Calculated properties

formula  case  theory  remark  result
unsupported (011) nanosheet comprising 8 cationic layers of orthorhombic Pca21-Hf$_{0.5}$Zr$_{0.5}$O$_2$  c-axis polarization, alternating hafnium and zirconium planes, H$_2$O uptake of 4 per 37 Å² per side  LDA on r2SCAN+rVV10 geometries  not checked against measurements; some molecules are loosely bound and turn easily; sensitive to the arrangement of H  E$_{vac}$ at the face with positive polarisation charge referenced to E$_{vac}$ at the face with negative polarisation charge -1.68 eV
unsupported (111) nanosheet comprising 3 cationic layers of orthorhombic Pca21-HfO$_2$  P ∥ c, 4 H$_2$O(ads) per face, 45 Å² cell  r2SCAN+rVV10  not checked against measurements; some molecules are loosely bound and turn easily; sensitive to the arrangement of H  E$_{vac}$ at the face with positive polarisation charge referenced to E$_{vac}$ at the face with negative polarisation charge -2.46 eV; change in ionization potential relative to the bare film (from the bulk VBM, averaged over both surfaces) -0.67 eV